DFT results

At the r²SCAN+rVV10 level, monoclinic InGa₂Al₂Sb₅ [C2, monoclinic] shows a modulus of rigidity (G) of 31 GPa and a modulus of elasticity of 78 GPa. At the DFT (r2SCAN) level, cubic Co₂₀Ga₃B₆ [Fm3̄m, cubic] shows a modulus of rigidity (G) of 82 GPa and a modulus of elasticity of 218 GPa.